Computed values

Task: estimate the TASK result for BaC6Te [R3c].
Answer: calculated E_g,dir^TASK − E_g,fund^TASK 0.09 eV

Q: What does TASK give for Hf3O2S4 [Pnnm]?
A: The calculated E_g,dir^TASK − E_g,fund^TASK is 0.06 eV.

Q: What does TASK give for sodium aluminate [P63/mmc]?
A: The calculated E_g,dir^TASK − E_g,fund^TASK is 0.09 eV.

Task: estimate the TASK result for PaNb3O10 [P6/mmm].
Answer: calculated E_g,dir^TASK − E_g,fund^TASK 0.06 eV

Task: estimate the TASK result for InSiPS [P63mc].
Answer: calculated E_g,dir^TASK − E_g,fund^TASK 0.95 eV

Q: What does TASK give for Al2CTe [Pna21]?
A: The calculated E_g,dir^TASK − E_g,fund^TASK is 0.00 eV.

Task: estimate the TASK result for SrSe2 [P63/mmc].
Answer: calculated E_g,dir^TASK − E_g,fund^TASK 0.00 eV

Task: estimate the TASK result for ScHSe [P-6m2].
Answer: calculated E_g,dir^TASK − E_g,fund^TASK 0.00 eV

Q: What does TASK give for hafnium disulfide [P63/mmc]?
A: The calculated E_g,dir^TASK − E_g,fund^TASK is 0.85 eV.

Q: What does TASK give for MgBeSe2 [P-4m2]?
A: The calculated E_g,dir^TASK − E_g,fund^TASK is 0.00 eV.

Task: estimate the TASK result for copper gallium sulfide [Pna21].
Answer: calculated E_g,dir^TASK − E_g,fund^TASK 0.00 eV

Task: estimate the TASK result for Se3S [P3121].
Answer: calculated E_g,dir^TASK − E_g,fund^TASK 0.23 eV